Simulation summary

| formula | space group | case | lab value | theory | remark | calculated band-gap energy [eV] |
|---|---|---|---|---|---|---|
| orthorhombic Ca₂AsF | Pmmn | at the lattice parameters of Ca₂PF | - | DD-PBE0 | - | 1.87 |
| triclinic ordered ZnGe₀.₅Si₀.₅Sb₁.₅P₀.₅ | P1 | at the lattice parameters of Zn₂GeSiSb₃As | - | PBEsol | doubtful: the gap is so narrow that the bands may be crossed or inverted | 0.11 |
| monoclinic niobia | C2/m | [001] axis strained uniaxially by +2% | Nb2O5 (phase not stated): band gap = 3.4 eV (n-type) | MS-B86bl | doubtful: it relaxed to a cell whose proportions differ from the given one's by over 8% | 2.93 |
| rhombohedral RaSrBiAsO₆ | R3 | - | - | HISS+SOC | - | 2.85 |
| triclinic La₂YTl₃S₃TeSe₂ | P1 | - | - | r2SCAN0 | - | 3.07 |
| orthorhombic LaAuInGa₂ | Imm2 | - | - | HSE06 | - | 0.00 |
| Cd4HgSe5 | I-4m2 | - | - | HSE06 | - | 1.10 |
| tetragonal Rh₄PtAl₅ | P4/mmm | - | - | HSEsol | - | 0.00 |